ωB97M-V/C-PCM//B3LYP-D4 with no outer waters and a literature proton hydration energy run on [Ru(C₂H₇NO)(H₂O)₄]²⁺(aq) + H₂O(aq) ⇌ [Ru(C₂H₇NO)(OH)(H₂O)₄]⁺(aq) + H⁺(aq), ligand, in any protonation state: ethanolamine (remark: the same calculation in ωB97M-V/SMD missed its lab check) finished: dissociation constant (pKa, 25 °C) = 8.5
PBE0-D3(BJ)/SMD//B3LYP-D4 with no outer waters and a literature proton hydration energy run on ionization of [Au(NO₃)(H₂O)₃]²⁺ in water to H⁺ and the conjugate base [Au(NO₃)(OH)(H₂O)₂]⁺, ligand, in any protonation state: nitrate (remark: the same calculation in ωB97M-V/SMD missed its lab check; the method's mean absolute error on like measurements is 4.1 log units) finished: dissociation constant (pKa, 25 °C) = -14.0
LC-ωPBE-D3(BJ)/SMD//B3LYP-D4 with no outer waters and a literature proton hydration energy run on the aqueous equilibrium [VO2(C4H6O6)(H2O)3]⁺ ⇌ [VO(C4H4O6)(OH)(H2O)2] + H2O + H⁺, ligand, in any protonation state: L-tartrate (remark: the same calculation in ωB97M-V/SMD missed its lab check; the method's mean absolute error on like measurements is 4.1 log units) finished: dissociation constant (pKa, 25 °C) = -10.3
PBE0-D3(BJ)/SMD//B3LYP-D4 with no outer waters and a literature proton hydration energy run on dissociation of [Fe(C₂H₇NO)(H₂O)₄]²⁺ into [Fe(C₂H₇NO)(OH)(H₂O)₂]⁺, H₂O and H⁺ in water, ligand, in any protonation state: ethanolamine (remark: the same calculation in ωB97M-V/SMD missed its lab check; the method's mean absolute error on like measurements is 4.1 log units) finished: dissociation constant (pKa, 25 °C) = 9.4
LC-ωPBE-D3(BJ)/SMD//B3LYP-D4 with no outer waters and a literature proton hydration energy run on equilibrium [CeF₄(H₂O)₃]⁻ ⇌ [CeF₄(OH)(H₂O)]²⁻ + H₂O + H⁺ in aqueous solution (remark: the same calculation in ωB97M-V/SMD missed its lab check; the method's mean absolute error on like measurements is 4.1 log units) finished: dissociation constant (pKa, 25 °C) = 15.2
r²SCAN-D4/SMD//B3LYP-D4 with no outer waters and a literature proton hydration energy run on the aqueous equilibrium [Zr(C4H4O6)(H2O)6]²⁺ ⇌ [Zr(C4H4O6)(OH)(H2O)4]⁺ + H2O + H⁺, ligand, in any protonation state: L-tartrate (remark: the same calculation in ωB97M-V/SMD missed its lab check; the method's mean absolute error on like measurements is 4.0 log units) finished: dissociation constant (pKa, 25 °C) = -1.1
ωB97M-V/C-PCM//B3LYP-D4 with no outer waters and a literature proton hydration energy run on the aqueous equilibrium [Y(C3H2O4)(H2O)5]⁺ ⇌ [Y(C3H2O4)(OH)(H2O)4] + H⁺, ligand, in any protonation state: malonate (remark: the same calculation in ωB97M-V/SMD missed its lab check) finished: dissociation constant (pKa, 25 °C) = 4.2
ωB97M-V/SMD//B3LYP-D4 with no outer waters and a literature proton hydration energy run on acid ionization of [Co(C₂H₇NO)(H₂O)₄]³⁺ in water to H⁺ and the conjugate base [Co(C₂H₆NO)(H₂O)₄]²⁺, ligand, in any protonation state: ethanolamine (remark: this method missed its lab check; the method's mean absolute error on like measurements is 4.1 log units) finished: dissociation constant (pKa, 25 °C) = -6.0, standard reaction Gibbs energy at 25 °C = -34.5 kJ mol⁻¹
LC-ωPBE-D3(BJ)/SMD//B3LYP-D4 with no outer waters and a literature proton hydration energy run on the aqueous equilibrium [Ce(HO2)(H2O)7]³⁺ ⇌ [Ce(O2)(H2O)7]²⁺ + H⁺, ligand, in any protonation state: peroxide (remark: the same calculation in ωB97M-V/SMD missed its lab check; the method's mean absolute error on like measurements is 4.1 log units) finished: dissociation constant (pKa, 25 °C) = -5.7
r²SCAN-D4/SMD//B3LYP-D4 with 12 explicit outer waters run on ionization of [Au(C₂H₃O₂)(H₂O)₃]²⁺ in water to H⁺ and the conjugate base [Au(C₂H₃O₂)(OH)(H₂O)₂]⁺, ligand, in any protonation state: acetate (remark: the same calculation in ωB97M-V/SMD missed its lab check; the method's mean absolute error on like measurements is 2.6 log units) finished: dissociation constant (pKa, 25 °C) = -5.1
DLPNO-CCSD(T)/CBS//B3LYP-D4 plus ωB97M-V/SMD solvation with no outer waters and a literature proton hydration energy run on loss of one H⁺ and 2 H₂O from [Hg(C₂H₇NO)(H₂O)₃]²⁺ to give [Hg(C₂H₇NO)(OH)]⁺ in aqueous solution, ligand, in any protonation state: ethanolamine (remark: the same calculation in ωB97M-V/SMD missed its lab check; the method's mean absolute error on like measurements is 4.4 log units) finished: dissociation constant (pKa, 25 °C) = -7.3
LC-ωPBE-D3(BJ)/SMD//B3LYP-D4 with no outer waters and a literature proton hydration energy run on ionization of [Sc(NO₃)(H₂O)₅]²⁺ in water to H⁺ and the conjugate base [Sc(NO₃)(OH)(H₂O)₄]⁺, ligand, in any protonation state: nitrate (remark: the same calculation in ωB97M-V/SMD missed its lab check; the method's mean absolute error on like measurements is 4.1 log units) finished: dissociation constant (pKa, 25 °C) = 2.3
r²SCAN-D4/SMD//B3LYP-D4 with no outer waters and a literature proton hydration energy run on dissociation of [Hg(C₂H₃O₂)(H₂O)₃]⁺ into [Hg(C₂H₃O₂)(OH)(H₂O)₂] and H⁺ in aqueous solution, ligand, in any protonation state: acetate (remark: the same calculation in ωB97M-V/SMD missed its lab check; the method's mean absolute error on like measurements is 4.0 log units) finished: dissociation constant (pKa, 25 °C) = -2.1
r²SCAN-D4/SMD//B3LYP-D4 with 12 explicit outer waters run on ionization of [Ru(C₂H₈N₂)(H₂O)₄]²⁺ in water to H⁺ and the conjugate base [Ru(C₂H₈N₂)(OH)(H₂O)₃]⁺, ligand, in any protonation state: ethylenediamine (remark: the same calculation in ωB97M-V/SMD missed its lab check; the method's mean absolute error on like measurements is 2.6 log units) finished: dissociation constant (pKa, 25 °C) = 5.6
r²SCAN-D4/SMD//B3LYP-D4 with no outer waters and a literature proton hydration energy run on acid dissociation [Ca(C₄H₅O₆)(H₂O)₇]⁺ ⇌ [Ca(C₄H₄O₆)(H₂O)₅] + 2 H₂O + H⁺ in water, ligand, in any protonation state: L-tartrate (remark: the same calculation in ωB97M-V/SMD missed its lab check; the method's mean absolute error on like measurements is 4.0 log units) finished: dissociation constant (pKa, 25 °C) = 0.8
PBE0-D3(BJ)/SMD//B3LYP-D4 with 12 explicit outer waters run on formation of [Ru(C₆H₄O₂)₂(OH)(H₂O)]²⁻(aq) and H⁺(aq) from [Ru(C₆H₄O₂)₂(H₂O)₂]⁻(aq), ligand, in any protonation state: catecholate (remark: the same calculation in ωB97M-V/SMD missed its lab check; the method's mean absolute error on like measurements is 2.2 log units) finished: dissociation constant (pKa, 25 °C) = 7.7